DFT results

| Formula | Space group | Case | Functional | Remark | Result |
|---|---|---|---|---|---|
| 1T-HfS2 | P-3m1 | interstitial Ta, with the pure elements as reservoirs | r²SCAN+rVV10 with HSE06 band edges | a lower state may be missing; not checked against measurements | defect formation energy E^f for a mid-gap Fermi level -0.61 eV; thermodynamically stable charge state at E_F = E_VBM + E_g/2 3 e |
| Al₇GaN₈ | Cm | Mg_Al, atomically ordered alloy, substitution at the 2a Wyckoff site, 4 neighbouring N atoms, average site–N distance 1.90 Å, atoms exchanged with the pure elements | rev-vdW-DF2 with HSE06 band edges | not checked against measurements | defect formation energy E^f for a mid-gap Fermi level 1.84 eV; thermodynamically stable charge state at E_F = E_VBM + E_g/2 -1 e |
| HfZrO₄ (HZO) | Cmmm | Y_Hf, Δμ_i = 0 for all elements, relative to the elemental phases | HSE06 | a lower state may be missing; a hybrid suits this metal reservoir poorly; not checked against measurements | defect formation energy E^f for a mid-gap Fermi level 0.82 eV; thermodynamically stable charge state at E_F = E_VBM + E_g/2 -1 e; defect formation energy at the valence band maximum (q = +1) 2.83 eV; defect formation energy at the valence band maximum (q = 0) 3.14 eV; defect formation energy at the valence band maximum (q = -1) 3.48 eV |
| 3C-silicon carbide | F4̄3m | Sb_C, Δμ_i = 0 for all elements, relative to the elemental phases | HSE06 | not checked against measurements | defect formation energy E^f for a mid-gap Fermi level 6.25 eV; thermodynamically stable charge state at E_F = E_VBM + E_g/2 1 e; defect formation energy at the valence band maximum (q = +1) 5.14 eV |
| 3R-molybdenum disulfide | R3m | Bᵢ, Δμ_i = 0 for all elements, relative to the elemental phases | rev-vdW-DF2 with HSE06 band edges | a lower state may be missing; not checked against measurements | defect formation energy E^f for a mid-gap Fermi level 3.20 eV; thermodynamically stable charge state at E_F = E_VBM + E_g/2 -1 e |
| α-aluminum fluoride | R3̄c | Y_Al, Δμ_i = 0 for all elements, relative to the elemental phases | rev-vdW-DF2 with HSE06 band edges | not converged with the cell's size; not checked against measurements | defect formation energy E^f for a mid-gap Fermi level -1.04 eV; thermodynamically stable charge state at E_F = E_VBM + E_g/2 0.00 e |
| In3AlAs4 | P-43m | interstitial P, an ordered alloy, with the pure elements as reservoirs | rev-vdW-DF2 with HSE06 band edges | a lower state may be missing; not checked against measurements | defect formation energy E^f for a mid-gap Fermi level 2.36 eV; thermodynamically stable charge state at E_F = E_VBM + E_g/2 1 e |
| AlN (aluminum nitride) | - | Moᵢ, Δμ_i = 0 for all elements, relative to the elemental phases | r²SCAN with HSE06 band edges | a lower state may be missing; an unsure finite-size correction; not checked against measurements | defect formation energy E^f for a mid-gap Fermi level 9.11 eV; thermodynamically stable charge state at E_F = E_VBM + E_g/2 2 e |
| GeSi3 | P-4m2 | interstitial As, an ordered alloy, with the pure elements as reservoirs | HSE06 | a lower state may be missing; not checked against measurements | defect formation energy E^f for a mid-gap Fermi level 3.76 eV; thermodynamically stable charge state at E_F = E_VBM + E_g/2 1 e; defect formation energy at the valence band maximum (q = +1) 3.29 eV; defect formation energy at the valence band maximum (q = 0) 3.76 eV; defect formation energy at the valence band maximum (q = -1) 4.35 eV |
| beta-MoSi2 | P6222 | interstitial Al, with the pure elements as reservoirs | r²SCAN with HSE06 band edges | an unsure finite-size correction; a lower state may be missing; the guest may have taken a host atom's site; not checked against measurements | defect formation energy E^f for a mid-gap Fermi level 6.65 eV; thermodynamically stable charge state at E_F = E_VBM + E_g/2 1 e |
| wurtzite cadmium selenide | P6₃mc | Niᵢ, Δμ_i = 0 for all elements, relative to the elemental phases | r²SCAN+rVV10 with HSE06 band edges | a lower state may be missing; not checked against measurements | defect formation energy E^f for a mid-gap Fermi level 1.24 eV; thermodynamically stable charge state at E_F = E_VBM + E_g/2 1 e |
| Si (silicon) | - | Clᵢ, Δμ_i = 0 for all elements, relative to the elemental phases | r²SCAN with HSE06 band edges | a lower state may be missing; not checked against measurements | defect formation energy E^f for a mid-gap Fermi level 2.08 eV; thermodynamically stable charge state at E_F = E_VBM + E_g/2 1 e |